{"compound": "Rb2LiAuH6", "space_group": "I4/mmm, no. 139", "system": "+0.5% [100] uniaxial strain", "method": "RS-DDH", "computed smallest direct gap [eV]": 4.718}
{"compound": "LaSH", "space_group": "P-6m2", "method": "GW (G0W0 from HSE06)", "computed smallest direct gap [eV]": 3.868}
{"compound": "Nb2O5", "space_group": "P-1, no. 2", "method": "GLLB-SC", "computed smallest direct gap [eV]": 5.361, "lab value": "Nb2O5 (orthorhombic, Pbam): band gap = 3.5 eV"}
{"compound": "C6H4ClNO2", "space_group": "P1, no. 1", "system": "under 6 GPa", "method": "LDA", "computed smallest direct gap [eV]": 2.766}